With r2SCAN+rVV10 with HSE06 band edges, we obtain for the V_S defect in CuScSb2S5 in #36 (Wyckoff position 4a at (0, 0.15, 0.43), chemical potentials most favourable to the defect) (remark: further charges may be stable) a formation energy at the VBM for charge state +2 of 0.28 eV, a formation energy at the VBM for charge state +1 of 1.18 eV and a formation energy at the VBM for charge state 0 of 1.69 eV. With DFT (r2SCAN), we obtain for an AgHgVO4(10-1) slab in #5 (terminated by O over O) a mean tensile surface stress (τ_11 + τ_22)/2 of -0.1 N/m.